Computed values

Formula, Space group, System, Theory, out-of-plane strain ε⊥ for the (0001) orientation [%]
LiRh, "P6̄m2, no. 187", -2% biaxial strain in the (0001) plane, DFT (PBEsol), 0.552
LuPtSn, "P6̄2m, no. 189", +1% biaxial strain in the (0001) plane, DFT (r2SCAN), -1.233
NbWMo2Se8, P3m1, -1% biaxial strain in the (0001) plane, PBE+D3(BJ), 0.351
Ti₂TaNbN₄, "R3m, no. 160", +0.8% biaxial strain in the (0001) plane, DFT (r2SCAN), -0.780
Lu₂YSc₃O₉, "P3m1, no. 156", +3% biaxial strain in the (0001) plane, DFT (r2SCAN), -3.449
Cd₄Se₃Te, "P3m1, no. 156", -1.2% biaxial strain in the (0001) plane, DFT (PBE), 1.012
HgZn₂SeTe₂, "P3m1, no. 156", -3.6% biaxial strain in the (0001) plane, DFT (PBEsol), 2.692
Sc₂In₂GaN₅, "R3m, no. 160", -1% biaxial strain in the (0001) plane, DFT (PBEsol), 0.511
Zr₅CuPb₃, "P6₃/mcm, no. 193", +1% biaxial strain in the (0001) plane, DFT (PBE), -0.533
NbSi₆C₇, "R3m, no. 160", +2% biaxial strain in the (0001) plane, DFT (r2SCAN), -0.566
CV₂, "P3̄m1, no. 164", +0.75% biaxial strain in the (0001) plane, DFT (PBEsol), -0.339
GeSb2Te4, R-3m, +1% biaxial strain in the (0001) plane, DFT (PBEsol), -1.143
MnFeBr₆, "R3, no. 146", +3.6% biaxial strain in the (0001) plane, rev-vdW-DF2, -1.527
Al3GaO6, R-3, -1% biaxial strain in the (0001) plane, DFT (PBEsol), 0.578
In₂GaAlO₆, "P6̄m2, no. 187", -2.25% biaxial strain in the (0001) plane, DFT (PBE), 1.972
Pb₄Sn₃S₅Se₂, "R3m, no. 160", -1% biaxial strain in the (0001) plane, DFT (PBE), 0.993
CuPt-ordered Ga₂AsSb, -, -0.75% biaxial strain in the (0001) plane, DFT (r2SCAN), 0.343
Mg₂GeSiO₆, "R3, no. 146", -1.2% biaxial strain in the (0001) plane, DFT (PBEsol), 0.630
SnSiGe₂, "P3m1, no. 156", +2% biaxial strain in the (0001) plane, DFT (LDA), -0.704
InAl₃O₆, "R32, no. 155", +1% biaxial strain in the (0001) plane, DFT (PBEsol), -0.612
TaW₂Mo₃C₆, "P3m1, no. 156", -0.75% biaxial strain in the (0001) plane, DFT (r2SCAN), 0.275
LiBaAs, "P6̄m2, no. 187", -2.4% biaxial strain in the (0001) plane, DFT (PBE), 0.781
SiGe, "P3̄m1, no. 164", +2.4% biaxial strain in the (0001) plane, DFT (PBEsol), -0.780
CdZnSi₂O₆, "R3, no. 146", +3% biaxial strain in the (0001) plane, DFT (r2SCAN), -1.785